DFT results

At the Boltzmann equation in r2SCAN level, Bi6TeO12 [P-1, triclinic] shows a r2SCAN BTE coherent share of κ_lat at 300 K of 27.92 %, a ratio of maximum to minimum directional lattice thermal conductivity at 300 K from the Boltzmann transport equation with the r2SCAN functional of 1.36, a smallest eigenvalue of the κ_L tensor at 300 K (r2SCAN-BTE) of 1.08 W/(m·K), a mean phonon Γ/ω at 300 K (r2SCAN BTE) of 4.00 % and a lattice thermal conductivity (κ_xx + κ_yy + κ_zz)/3 at 300 K (r2SCAN, BTE) of 1.26 W/(m·K).

At the Boltzmann equation in r2SCAN level, Mg8ZnN6 [P6_3/mcm, hexagonal] shows a r2SCAN BTE coherent share of κ_lat at 300 K of 10.57 %, a ratio of maximum to minimum directional lattice thermal conductivity at 300 K from the Boltzmann transport equation with the r2SCAN functional of 1.42, a smallest eigenvalue of the κ_L tensor at 300 K (r2SCAN-BTE) of 6.09 W/(m·K), a mean phonon Γ/ω at 300 K (r2SCAN BTE) of 2.55 % and a r2SCAN direction-averaged lattice thermal conductivity κ_L at 300 K of 6.95 W/(m·K).

According to Boltzmann equation in r2SCAN, Mg7Ge2Bi2 [P-4m2, tetragonal] has a r2SCAN BTE coherent share of κ_lat at 300 K of 9.05 %, a ratio of maximum to minimum directional lattice thermal conductivity at 300 K from the Boltzmann transport equation with the r2SCAN functional of 2.49, a smallest eigenvalue of the κ_L tensor at 300 K (r2SCAN-BTE) of 1.18 W/(m·K), a mean phonon Γ/ω at 300 K (r2SCAN BTE) of 2.21 % and a r2SCAN direction-averaged lattice thermal conductivity κ_L at 300 K of 2.35 W/(m·K).

According to Boltzmann equation in r2SCAN, Cu2AuVSe4 [P-42c, tetragonal] has a r2SCAN BTE coherent share of κ_lat at 300 K of 3.87 %, a mean phonon Γ/ω at 300 K (r2SCAN BTE) of 2.36 % and a lattice thermal conductivity (κ_xx + κ_yy + κ_zz)/3 at 300 K (r2SCAN, BTE) of 1.93 W/(m·K).